Computed values

rhombohedral Sc₄RhAg₂In (R3̄m, #166) / r²SCAN / unscreened free-carrier plasma energy ħω_p: 4.04 eV / lowest unscreened intraband plasma energy over electric-field directions: 3.52 eV / lowest volume plasmon energy Ep: 12.05 eV / −Re(ε)/Im(ε) at a wavelength of 633 nm: 0.04 / solar absorptance of an opaque sample: 44 % / VLT (10 nm film): 38 %
orthorhombic VMoAl (Cmcm, #63) / r²SCAN / unscreened free-carrier plasma energy ħω_p: 4.63 eV / lowest unscreened intraband plasma energy over electric-field directions: 3.77 eV / lowest volume plasmon energy Ep: 20.14 eV / solar absorptance of an opaque sample: 40 % / VLT (10 nm film): 18 % / hyperbolic window width: 0.00 eV
HfAl4C4 (P-3m1) / r²SCAN / unscreened free-carrier plasma energy ħω_p: 1.82 eV / lowest unscreened intraband plasma energy over electric-field directions: 0.39 eV / lowest volume plasmon energy Ep: 20.21 eV / solar absorptance of an opaque sample: 71 % / VLT (10 nm film): 50 % / hyperbolic window width: 0.33 eV
tetragonal Ba₂Au₅Ga₂ (P4/mmm, #123) / r²SCAN / unscreened free-carrier plasma energy ħω_p: 5.17 eV / lowest volume plasmon energy Ep: 10.73 eV / −Re(ε)/Im(ε) at a wavelength of 633 nm: 0.21 / solar absorptance of an opaque sample: 38 % / VLT (10 nm film): 39 % / hyperbolic window width: 0.00 eV
monoclinic PdGeAs₄ (P2₁/c, #14) / r²SCAN / unscreened free-carrier plasma energy ħω_p: 2.75 eV / lowest unscreened intraband plasma energy over electric-field directions: 2.21 eV / lowest volume plasmon energy Ep: 18.92 eV / solar absorptance of an opaque sample: 42 % / VLT (10 nm film): 15 % / hyperbolic window width: 0.00 eV
tetragonal Ni₄CuZn₅ (P4/mmm, #123) / r²SCAN / unscreened free-carrier plasma energy ħω_p: 6.41 eV / lowest unscreened intraband plasma energy over electric-field directions: 5.70 eV / lowest volume plasmon energy Ep: 12.81 eV / −Re(ε)/Im(ε) at a wavelength of 633 nm: 0.74 / solar absorptance of an opaque sample: 34 % / VLT (10 nm film): 36 %
tetragonal Ba₂Pd₃AuIn₄ (P4̄m2, #115) / r²SCAN / unscreened free-carrier plasma energy ħω_p: 4.02 eV / lowest unscreened intraband plasma energy over electric-field directions: 3.33 eV / lowest volume plasmon energy Ep: 10.03 eV / −Re(ε)/Im(ε) at a wavelength of 633 nm: 0.99 / solar absorptance of an opaque sample: 33 % / VLT (10 nm film): 39 %
L12 Ni₃Pt / r²SCAN / unscreened free-carrier plasma energy ħω_p: 7.00 eV / −Re(ε)/Im(ε) at a wavelength of 633 nm: 0.59 / solar absorptance of an opaque sample: 27 % / VLT (10 nm film): 18 % / average interband contribution to Im(ε) in the 800–2500 nm range: 33
tetragonal Rh₅SnSi (P4/mmm, #123) / r²SCAN / unscreened free-carrier plasma energy ħω_p: 4.58 eV / lowest unscreened intraband plasma energy over electric-field directions: 4.52 eV / lowest volume plasmon energy Ep: 17.29 eV / −Re(ε)/Im(ε) at a wavelength of 633 nm: 0.29 / solar absorptance of an opaque sample: 34 % / VLT (10 nm film): 21 %
tetragonal Rh₂HfAl (I4/mmm, #139) / r²SCAN / unscreened free-carrier plasma energy ħω_p: 4.82 eV / lowest unscreened intraband plasma energy over electric-field directions: 2.03 eV / lowest volume plasmon energy Ep: 17.25 eV / solar absorptance of an opaque sample: 45 % / VLT (10 nm film): 27 % / hyperbolic window width: 0.71 eV
trigonal SrYNi₂As₂ (P3̄m1, #164) / r²SCAN / unscreened free-carrier plasma energy ħω_p: 3.38 eV / lowest unscreened intraband plasma energy over electric-field directions: 0.43 eV / lowest volume plasmon energy Ep: 14.41 eV / solar absorptance of an opaque sample: 52 % / VLT (10 nm film): 41 % / hyperbolic window width: 0.15 eV
orthorhombic LaSc₃ (Imm2, #44) / r²SCAN / unscreened free-carrier plasma energy ħω_p: 2.17 eV / lowest unscreened intraband plasma energy over electric-field directions: 1.82 eV / lowest volume plasmon energy Ep: 11.94 eV / −Re(ε)/Im(ε) at a wavelength of 633 nm: 0.31 / solar absorptance of an opaque sample: 36 % / VLT (10 nm film): 21 %
orthorhombic CaGa₄Al₂ (Cmcm, #63) / r²SCAN / unscreened free-carrier plasma energy ħω_p: 4.75 eV / lowest unscreened intraband plasma energy over electric-field directions: 2.61 eV / lowest volume plasmon energy Ep: 13.80 eV / solar absorptance of an opaque sample: 38 % / VLT (10 nm film): 11 % / hyperbolic window width: 0.20 eV
YFeRu (Imma) / r²SCAN / unscreened free-carrier plasma energy ħω_p: 3.83 eV / lowest unscreened intraband plasma energy over electric-field directions: 3.38 eV / lowest volume plasmon energy Ep: 8.98 eV / −Re(ε)/Im(ε) at a wavelength of 633 nm: 0.15 / solar absorptance of an opaque sample: 38 % / VLT (10 nm film): 19 %
orthorhombic HfZr₂NiAg₂Al₃ (Amm2, #38) / r²SCAN / unscreened free-carrier plasma energy ħω_p: 2.24 eV / lowest unscreened intraband plasma energy over electric-field directions: 1.55 eV / lowest volume plasmon energy Ep: 14.96 eV / solar absorptance of an opaque sample: 43 % / VLT (10 nm film): 24 % / hyperbolic window width: 0.00 eV
orthorhombic BaGe₅ (Imma, #74) / r²SCAN / unscreened free-carrier plasma energy ħω_p: 4.94 eV / lowest unscreened intraband plasma energy over electric-field directions: 1.83 eV / lowest volume plasmon energy Ep: 12.92 eV / solar absorptance of an opaque sample: 41 % / VLT (10 nm film): 18 % / hyperbolic window width: 0.79 eV